Computed values

compound & symmetry & system & method & remark & result & measured \\
\hline
8H-ZnS & - & -1.2% biaxial strain in the (10-10) plane & r²SCAN & - & calculated E_g (direct) 2.753 eV & unstrained ZnS (8H, P63mc): band gap = 3.83 eV \\
AlS & P63/mmc, #194 & at 1.5 GPa & optPBE-vdW & without LO-TO splitting & maximum zone-center phonon frequency (no LO-TO splitting) 496 cm-1 & - \\
Ca2Pd3Sn2 & R3m, #160 & - & r²SCAN & - & cell volume per atom 21.4 Å³ per atom & - \\
Ba6Se3TeS2 & C2/m & -2% biaxial strain in the (001) plane & PET-OMat-S (machine-learned potential) & - & E(ε) − E(0) 7.132 meV/atom; mean biaxial stress (tension positive) -1.570 GPa & - \\
Hf3TiRh4P4 & P-43m, #215 & - & EV93 & - & birefringence (n_e − n_o) 0.000 & - \\
NbRuP & F-43m, #216 & - & revPBE0 & - & calculated E_g 1.58 eV & - \\
W5Ru3 & Pm, #6 & - & PBEsol+SOC & doubtful: it includes the strain energy of another functional's geometry & formation energy 0.16 eV atom⁻¹ & - \\
ScIrCoIn & F-43m, #216 & - & HSE & - & cell volume per atom 15.7 Å³ per atom & - \\
PtNiCu2Al4 & Pmmm, #47 & - & MS2 & - & density of states within about 0.2 eV of the Fermi energy 0.229 states/eV per atom & - \\
RbLi2AsBr6 & R-3 & - & r²SCAN & - & electron band mass 1.00 m0 & - \\
Ti2CuAl3 & Cmmm & - & vdW-DF3-opt1 & - & cell volume per atom 14.8 Å³ per atom & - \\
RhZnCu4 & F-43m, #216 & on the lattice of RhAuCu4 & r²SCAN & - & mean distance to the closest neighbouring atom 2.521 Å; ⟨d⟩ from the Zn site to its 16 NNs 2.827 Å & - \\
corundum-type In2O3 & R-3c & -0.75% biaxial strain in the (11-20) plane & GGA-PBEsol & - & E(ε) − E(0) 1.082 meV/atom; mean biaxial stress (tension positive) -1.813 GPa & - \\
Pt4AlGa3Ge4 & P-43m, #215 & +2% uniaxial strain along [001] & GGA-PBEsol & - & density of states within about 0.4 eV of the Fermi energy 0.310 states/eV per atom; E(ε) − E(0) 1.296 meV/atom; σ_uniaxial (tensile > 0) 1.132 GPa & - \\
EuSrSb2As2 & Pm, #6 & - & GGA-PBEsol & doubtful & spin polarization near the Fermi level 65.70 % & - \\
ZrPt2Se5Te & Cm, #8 & - & evGW@r²SCAN & - & calculated E_g 1.20 eV & - \\
Sc2Pd2PBiO2 & P4mm, #99 & - & GGA-PBEsol & - & softest optical mode frequency at q = 0 (negative if unstable) 35.88 cm-1 & - \\
PtNiAgAl3 & P4mm, #99 & - & MACE-MPA-0 (machine-learned potential) & doubtful: it relaxed to a cell whose proportions differ from the given one's by over 8% & formation energy -0.55 eV atom⁻¹ & - \\
Zn2HfTiN4 & P2/m, #10 & - & GGA-PBEsol & doubtful & average electronic part of the relative permittivity 11.77; static refractive index n(0) averaged over directions 3.431 & - \\
Na3AuS2 & R-3c & - & GGA-PBEsol & - & softest optical mode frequency at q = 0 (negative if unstable) 56.53 cm-1; average electronic part of the relative permittivity 4.392; static refractive index n(0) averaged over directions 2.096; birefringence (n_e − n_o) 0.429 & - \\
PbZn3Se3Te & R3m, #160 & - & HSE & - & cell volume per atom 28.2 Å³ per atom & - \\
BeCdZn2S4 & I-42m, #121 & - & PET-OMat-S (machine-learned potential) & - & cell volume per atom 19.8 Å³ per atom & - \\
Hf2Pt3Al & R-3m, #166 & - & MACE-MPA-0 (machine-learned potential) & - & softest optical mode frequency at q = 0 (negative if unstable) -45.05 cm-1 & - \\
HfZr4TaN6 & P3m1, #156 & - & HSE & - & density of states within about 0.4 eV of the Fermi energy 0.235 states/eV per atom & - \\